Calculated properties

When ZnSn(BO3)2 [R-3, rhombohedral] is calculated with DFT-HSE06, the heat of formation is -2.1 eV atom⁻¹.

We ran the study of a defect (r2SCAN, against HSE06's band edges) on interstitial H in BaCaSi [Pnma, orthorhombic] and found that its E_form (mid-gap Fermi level, growth conditions favoring the defect) is 0.47 eV.

When CrTi15S32 [R-3m] is calculated with r2SCANh (remark: the magnetic order is undecided), the total magnetic moment per atom is 0.1 μB per atom.

When ZnBe3Te4 [I-42m] is calculated with r2SCAN+rVV10, the mass per unit volume is 5.25 g/cm^3, the energy relative to the most stable decomposition products is 9 meV per atom and the cohesive energy per atom is 3.38 eV atom⁻¹.